Formula & Space group & Case & Theory & Remark & Mean density of states in a window of roughly ±0.2 eV centred on E$_{F}$ [states/eV per atom] & Near-E$_{F}$ spin polarization [%] & Largest atomic spin magnetic moment [Bohr magnetons] \\
\hline
IrMnTaTi & #216 & (110) slab, 6.5 Å slab & r2SCAN & doubtful & 0.735 & -29.58 & 2.978 \\